DFT results

* Ta2N (ditantalum nitride) (No. 164), free-standing [0001] nanowire (d = 1.02 nm), periodic Ta20N10 cell of 30 atoms, competing spin-polarized solution, site moments reaching 0.22 μ_B and adding up to 1.47 μ_B per cell: RPBE on rescaled r2SCAN geometries (remark: functionals differ widely on its moments) energy per 30-atom cell above the magnetic state with local moments of up to 0.14 μB totaling 0.69 μB 0.007 eV